NbCuS<sub>3</sub> (Cmcm, No. 63) / the learned potential PET-MAD, at its own relaxed structure and not DFT's / volume in a learned potential, at its own relaxed structure: 20.62 Å³ per atom / formation energy in a learned potential, at its own relaxed structures: -0.817 eV per atom / energy above rivals in a learned potential, at its own relaxed structures: 68 meV per atom
KAs<sub>2</sub>F<sub>7</sub> (P-1, No. 2) / the learned potential PET-MAD, at its own relaxed structure and not DFT's / volume in a learned potential, at its own relaxed structure: 16.08 Å³ per atom / formation energy in a learned potential, at its own relaxed structures: -2.435 eV per atom / energy above rivals in a learned potential, at its own relaxed structures: 34 meV per atom